Simulation summary

We ran r2SCAN on tetragonal intermetallic Y2Cu4AuGa3 (P-4m2) and found that its real part of the dielectric function at 633 nm is -12 and its imaginary part of the dielectric function at 633 nm is 6.9. When C12H22CaO14 (C2) is calculated with r2SCAN+rVV10, the formation energy is -0.79 eV per atom. We ran r2SCAN+U on trigonal CdInNpBr6 (cadmium indium neptunium bromide) (P-31c) and found that its magnetic polarization J is 0.14 T. We ran r2SCAN on monoclinic K3 O3 S1 V1 (P2_1/m) and found that its EFG tensor eigenvalue Vzz for V is 4.67 ×10²¹ V/m², its electric field gradient asymmetry η at the vanadium nucleus is 0.21, its V quadrupolar coupling constant CQ (absolute value) is 5.88 MHz, its highest zero-field quadrupole resonance frequency of the V nuclei is 1.25 MHz, its EFG tensor eigenvalue Vzz for S is 4.06 ×10²¹ V/m² and its electric field gradient asymmetry η at the sulfur nucleus is 0.19.